First-principles data

Within r2SCAN on HSE06 geometries, a Hf vacancy defect (Vac_Hf) in baddeleyite-type HfO₂ (q = +1, S = 1/2, approximately C1 symmetry) (remark: a lower, rearranged state exists; the state is in doubt) is found to have a total spin population on the Hf atoms of -0.03 electrons and a total spin population on the O atoms of 1.03 electrons.